Q: What does GGA-PBE give for AsInS2Te [Imm2] (remark: doubtful: the gap is so narrow that the bands may be inverted)?
A: The mean electron effective mass is 0.45 m_e.

Q: What does PET-OMat-S (machine-learned potential) give for Fe6PtNi [P4/mmm] (remark: doubtful: it relaxed to a cell whose proportions differ from the given one's by over 8%)?
A: The elastic constant C44 is 95.94 GPa, the Poisson's ratio (Hill average) is 0.338, the longitudinal speed of sound in a polycrystal is 4.488 km/s, the transverse speed of sound in a polycrystal is 2.219 km/s and the elastic Debye temperature is 321.6 K.